First-principles data

crystal & symmetry & theory & result \\
\hline
Zr4RhSi & P4/mcc & r²SCAN & Re(ε) at 633 nm -3.6; imaginary relative permittivity (2nk) at 633 nm 22 \\
Ca2CrSbO6 & P21/c & r2SCAN+U & ∂E_g/∂p 19.2 meV/GPa; theoretical volumetric deformation potential of the energy gap -3.39 eV; theoretical direct-gap volume deformation potential a_V -3.41 eV; volume scaling exponent of the magnetic moment 0.13; bulk modulus 177 GPa \\
HgIn4I2Cl2 & C2/m & r2SCAN+rVV10 & average net Bader charge per Hg atom -0.15 e; average net Bader charge per In atom 0.69 e; average net Bader charge per I atom -0.57 e; average net Bader charge per Cl atom -0.73 e \\
Sr2CaCu2 & P4/mbm & r²SCAN & enthalpy of formation 0.00 eV atom⁻¹ \\
ordered Nb2W2.5Mo0.5 & P4/mmm & r²SCAN & plasma energy ħω_p 7.25 eV; root-mean-square Fermi velocity 8.71 ×10⁵ m/s; interconnect figure of merit ρλ 8.66 ×10⁻¹⁶ Ω m²; minimum plasma frequency 6.69 eV; largest intraband plasma frequency 7.52 eV; ρ × λ (best axis) 8.01 ×10⁻¹⁶ Ω m² \\
BaZnAlF7 & P21/c & r2SCAN shifted to the HSE06 gap & direct absorption edge (α = 1 μm⁻¹) 9.03 eV; theoretical onset energy in excess of the band gap E_g 0.80 eV; direct absorption edge (α = 10 μm⁻¹) 9.67 eV; direct-transition absorption coefficient α(589 nm) 0.00 per μm; ideal solar cell efficiency η (thickness L = 0.5 μm, direct absorption) 0.0 % \\
Cs2Li2B2P4O15 & P-1 & r²SCAN & electron effective mass 0.54 m₀ \\
CaYIrGe2 & C2/m & r²SCAN & CIELAB lightness 71; CIELAB a* (+ red, − green) 0.00; color parameter b* -2; colour coordinate C* (CIELAB) 2 \\
Sr2Ca5Al2 & Cmce & r²SCAN & mean Sr Bader volume 53.2 Å³; mean Ca Bader volume 27.0 Å³; mean Al Bader volume 61.6 Å³ \\
Sm2SiO4Te & Pbcm & r²SCAN & elastic tensor component C11 228 GPa; elastic tensor component C12 94.7 GPa; elastic tensor component C13 72.1 GPa; elastic tensor component C22 194 GPa; elastic tensor component C23 70.8 GPa; elastic tensor component C33 190 GPa \\
Ti2CoIr2PdAl2 & P-4m2 & r²SCAN & n(Ti 3d) per atom summed over filled states 2.8; centroid of the occupied Ti 3d PDOS (E_F = 0) -2.93 eV; n(Co 3d) per atom summed over filled states 7.8; centroid of the occupied Co 3d PDOS (E_F = 0) -2.54 eV; n(Ir 5d) per atom summed over filled states 8.1; centroid of the occupied Ir 5d PDOS (E_F = 0) -3.64 eV \\
Ni2VS3 & P21/m & r2SCAN+rVV10 & Ni–S nearest-neighbor distance 2.18 Å; V–S nearest-neighbor distance 2.24 Å \\